Simulation summary

ordered Hf0.5Ti0.5N (P-6m2), -3% equibiaxial strain in (11-20), other strain components zero by DFT (PBEsol) -> density of states within about 0.2 eV of the Fermi level 0.228 states/eV per atom, energy relative to the unstrained cell 45.34 meV/atom, mean in-plane stress, positive in tension -24.64 GPa
Ga2La4N5 (C2/m) by DFT (PBEsol) -> volume 17.2 Å³ per atom